DFT results

Calculations on orthorhombic Ba3Ge2Si2 [Immm] ((001)-plane biaxial strain: +1.5%) with r²SCAN yield a DOS within ~0.2 eV of E_F of 0.510 states/eV per atom, a strain energy of 3.387 meV atom⁻¹ and an avg. in-plane stress (+ = tension) of 1.343 GPa.
Calculations on α-BW with r2SCAN+rVV10 yield a DOS within ~0.2 eV of E_F of 0.276 states/eV per atom.
Calculations on monoclinic ordered Y2Si2.5Ge0.5 [C2/m] with LDA (VWN) yield a DOS within ~0.2 eV of E_F of 0.286 states/eV per atom.
With r2SCAN+rVV10, we obtain for monoclinic Hf2S5SeV [Cm] (pressurized to 1 GPa) a DOS within ~0.2 eV of E_F of 0.192 states/eV per atom, a spin polarisation of the electronic states near the Fermi level of 89.30 % and a largest local magnetic moment (spin contribution) of 1.191 μ_B.
Calculations on tetragonal BiO2Y2 [I4/mmm] (pressurized to 7.5 GPa) with HLE17 yield a DOS within ~0.2 eV of E_F of 0.125 states/eV per atom.
With r2SCAN+rVV10, we obtain for cubic HfIr2Mn [Fm-3m] a DOS within ~0.2 eV of E_F of 0.228 states/eV per atom, an average band velocity magnitude at E_F of 4.579 10⁵ m/s, a spin polarisation of the electronic states near the Fermi level of 73.14 % and a largest local magnetic moment (spin contribution) of 4.140 μ_B.
With r²SCAN, we obtain for tetragonal Fe2PdTi3 [P4/mmm] a DOS within ~0.2 eV of E_F of 0.560 states/eV per atom.
Calculations on tetragonal Al2Au2CoMnTi2 [P-4m2] with N12 yield a DOS within ~0.2 eV of E_F of 0.550 states/eV per atom, a spin polarisation of the electronic states near the Fermi level of 9.68 % and a largest local magnetic moment (spin contribution) of 0.695 μ_B.
With HSE, we obtain for rhombohedral Al3Cu4 [R3] a DOS within ~0.2 eV of E_F of 0.217 states/eV per atom.
Calculations on rhombohedral Cd2Se5Sn2Zn [R3m] (pressurized to 1.5 GPa) with LDA yield a DOS within ~0.2 eV of E_F of 0.102 states/eV per atom.
With PBEsol+SOC, we obtain for hexagonal Ni6PdPt [P-6m2] (non-spin-polarized) a DOS within ~0.2 eV of E_F of 2.882 states/eV per atom and an energy with respect to the ferromagnetically initialized state of 44.03 meV per Ni atom.
Calculations on tetragonal BCCo2In2Rh4 [I4/mmm] with PBEsol+SOC yield a DOS within ~0.2 eV of E_F of 0.588 states/eV per atom, a largest local magnetic moment (spin contribution) of 0.468 μ_B and a largest magnitude of the atomic orbital moment μ_L of 0.058 μ_B.
Calculations on TaMo [Fd-3m] with OFR2 yield a DOS within ~0.2 eV of E_F of 0.713 states/eV per atom.
Calculations on tetragonal Cu4Pd5 [I4/mmm] ((100)-plane biaxial strain: +1%) with r2SCAN+SOC yield a DOS within ~0.2 eV of E_F of 0.699 states/eV per atom.
With SOGGA, we obtain for Sn4SiGe3 [Pmm2] a DOS within ~0.2 eV of E_F of 0.129 states/eV per atom.
Calculations on monoclinic ordered Zr0.5Ti0.5Te2 [P2/m] ((100)-plane biaxial strain: -2.4%) with HSE06+D3(BJ) (remark: doubtful: the average over energy may be far from the value at the Fermi level itself, and can even change the other way) yield a DOS within ~0.2 eV of E_F of 0.214 states/eV per atom.
Calculations on tetragonal NPuTe [P4/nmm] with LDA yield a DOS within ~0.2 eV of E_F of 1.825 states/eV per atom, a spin polarisation of the electronic states near the Fermi level of 79.90 % and a largest local magnetic moment (spin contribution) of 3.284 μ_B.
Calculations on tetragonal AlCa2Cu3Sn4 [P-4m2] (lattice parameters set to Ca2Cu3AlGe4 values) with r²SCAN yield a DOS within ~0.2 eV of E_F of 0.177 states/eV per atom.
Calculations on rhombohedral Al3Ni3Si [R-3m] with optB86b-vdW yield a DOS within ~0.2 eV of E_F of 0.334 states/eV per atom.
Calculations on tetragonal Ge2Ni2PtW [P4mm] with HSE yield a DOS within ~0.2 eV of E_F of 0.395 states/eV per atom.
With GGA-PBEsol, we obtain for trigonal CoRh5 [P-3m1] a DOS within ~0.2 eV of E_F of 1.279 states/eV per atom, a spin polarisation of the electronic states near the Fermi level of -6.78 %, a largest local magnetic moment (spin contribution) of 1.674 μ_B, a magnetocrystalline anisotropy energy per unit volume (positive values favor an easy axis) of 0.180 MJ/m³, an orbital contribution to the magnetic moment of the most magnetic element of 0.095 μ_B and a G_Hill of 163.2 GPa.
Calculations on tetragonal CoMo4Ru3 [I4/mmm] with r²SCAN yield a DOS within ~0.2 eV of E_F of 0.964 states/eV per atom.
Calculations on CaCuBr6 [R-3] with r²SCAN yield a DOS within ~0.2 eV of E_F of 1.064 states/eV per atom.
With GGA-PBEsol, we obtain for orthorhombic Ge7Y3 [Cmmm] a DOS within ~0.2 eV of E_F of 0.368 states/eV per atom.